According to HSE, LuAl3Se6 in P-31m has a calculated band gap of 1.82 eV.
According to r²SCAN, ThCoIrSi2 in P4/nmm has a theoretical density of 10.79 g/cm3, an energy relative to competing phases of 45 meV atom⁻¹, a crystal binding energy relative to isolated atoms of 6.33 eV/atom and an electronic density of states at the Fermi level N(E_F) of 0.57 per eV per atom.
According to r²SCAN, MgPtF6 in R-3 has a G of 30 GPa and a Young's modulus (Y) of 71 GPa.
At the r²SCAN level, Ho2Pd3Sb2 in P-4m2 shows a formation energy of -1.03 eV/atom.